First-principles data

- vacuum-separated Hf0.5Zr0.5O2 (011) slab containing 8 cation layers and constructed from the monoclinic structure (space group P21/c), alternating Hf/Zr planes, (1×2) surface cell, no adsorbates: r2SCAN+rVV10 (remark: not checked against measurements) average surface M–O_2c bond length 1.98 Å, average net atomic charge (Bader) of surface oxygen with 2 cation neighbors -1.21 e, average surface M–O_3c bond length 2.12 Å, average net atomic charge (Bader) of surface oxygen with 3 cation neighbors -1.33 e